{"compound": "Sn-O scission intermediate (SnO2 model cluster: Sn(OH)3-OSn(OH)3, etchant: HF, solvent: water)", "system": "2 further explicit waters, etchant at 1 mol/L, a path on which the metal first binds the new group; at this point: with the bond whole and a new group other than water on the metal", "method": "B3LYP-D4/C-PCM", "Sn-O distance (bond to the leaving group) [Å]": 2.108, "Sn-F distance (new bond) [Å]": 2.005, "angle between the new bond and the bond to the leaving group [degrees]": 88}
{"compound": "the gas-phase protolysis SnCl4 + HCOOH → Sn(HCOO)Cl3 + HCl", "method": "ωB97X-D3(BJ)", "Sn-O distance (new bond in the first product) [Å]": 2.08, "Sn-O Mayer bond order (new bond in the first product)": 1.04, "Hirshfeld charge on the Sn in the first product [e]": 0.61, "H-Cl distance (new bond in the second product) [Å]": 1.28, "H-Cl Mayer bond order (new bond in the second product)": 0.99}
{"compound": "the third intermediate in the aqueous cleavage of the Sn-O bond of Sn(CH3)(OH)2-OSn(OH)2CH3 (a cluster model of a tin-oxo resist) by HF2⁻ with NH4⁺", "system": "3 further explicit waters, etchant at 1 mol/L, its parts already together, a path on which the metal first binds the new group; at this point: with the bond whole and a new group other than water on the metal", "method": "B3LYP-D4/C-PCM", "Sn-O distance (bond to the leaving group) [Å]": 2.235}
{"compound": "transition state in the aqueous cleavage of the Sn-O bond of Sn(OH)3-OSn(OH)3 (a cluster model of SnO2) by water (helped by NH3)", "system": "3 further explicit waters, etchant at 1 mol/L, hydrolysis; at this point: Sn-O breaks", "method": "B3LYP-D4/C-PCM", "Sn-O distance (bond to the leaving group) [Å]": 3.110, "magnitude of the imaginary frequency [cm-1]": 73}